* CuAl2 in I4/mcm, He trapped at a vacancy of Al: PBEsol on rescaled r²SCAN geometries (remark: not checked against measurements) log10 of the vacancies per host atom needed to trap half of the He (100 °C) -19.7, log10 of the vacancies per host atom needed to trap half of the He (400 °C) -11.2, log10 of the vacancies per host atom needed to trap half of the He (800 °C) -7.2